Calculated properties

Crystal & Symmetry & Case & Method & Remark & Result & expt. \\
\hline
trigonal Sn$_3$S$_4$Se$_2$ & P3m1 & +3.6% biaxial strain in the (0001) plane & DFT-LDA & - & calculated band gap E$_g$ 0.3 eV & - \\
Ta2Mo & Fmmm & - & EAM (force field) & - & average volume per atom 17 Å³ per atom & - \\
cubic Eu$_6$Na$_{16}$C & Im-3m & - & PBE+U & - & magnetization M 1.9 μB per atom & - \\
Hg2SeTe & P3m1 & - & DFT (PBEsol) & without LO-TO splitting & highest phonon wavenumber at q = 0 (without LO–TO splitting) 160 cm^-1 & - \\
monoclinic LaKSiS$_4$ & P2$_1$/m & +2.4% biaxial strain in the (001) plane, other dimensions held & r2SCAN meta-GGA & - & electron effective mass 1.59 m_e & - \\
InGa4P5 & R3m & - & PET-OMat-S (machine-learned potential) & - & modulus of rigidity (Hill average) 43.65 GPa; polycrystalline Young's modulus (Hill) 108.7 GPa; elastic constant C$_{11}$ 134.4 GPa; elastic constant C$_{12}$ 41.40 GPa; elastic constant C$_{13}$ 34.49 GPa; elastic constant C$_{33}$ 151.8 GPa & - \\
tetragonal Ta$_5$Ge$_3$ & I4/mcm & - & r2SCAN meta-GGA & - & a 6.631 Å; lattice constant c 12.03 Å; crystallographic density D$_x$ 14.10 g/cm^3; average nearest-neighbor distance 2.631 Å; minimum distance from Ta to its nearest neighbors 2.577 Å; maximum distance from Ta to its first-shell neighbors 3.145 Å & a = 6.599, c = 12.01 Å (α) \\
Bi2RuFeO6 & P4/mmm & - & LDA+U & - & DOS near E$_F$ (about ±0.2 eV) 0.384 states/eV per atom; spin polarisation near the Fermi level -5.47 %; maximum spin magnetic moment on a single atom 4.102 μB & - \\
hexagonal GST-124 & R-3m & - & rVV10 & - & a 4.366 Å; lattice constant c 41.34 Å; crystallographic density D$_x$ 6.033 g/cm^3; average nearest-neighbor distance 3.053 Å & a = 4.24, c = 41.125 Å (stable, layered), density = 6.467 g/cm³ (stable, layered, calculated from lattice parameters) \\
hexagonal In$_2$SeS & P6$_3$mc & at 4 GPa & PBE+D3 & - & calculated band gap E$_g$ 0.7 eV & - \\
monoclinic GeSi$_7$ & Cm & at 1 GPa & GFN1-xTB (tight binding) & - & lowest ω$_{opt}$(Γ) (< 0 if imaginary) 79.96 cm^-1 & - \\
dhcp copper & - & - & GFN1-xTB (tight binding) & - & modulus of rigidity (Hill average) 18.51 GPa; polycrystalline Young's modulus (Hill) 51.19 GPa; elastic constant C$_{11}$ 105.6 GPa; elastic constant C$_{12}$ 63.79 GPa; elastic constant C$_{13}$ 52.23 GPa; elastic constant C$_{33}$ 107.0 GPa & Cu (fcc, Fm-3m): shear modulus = 44.1 GPa (polycrystal, annealed bar), Young's modulus = 125 GPa (298 K) \\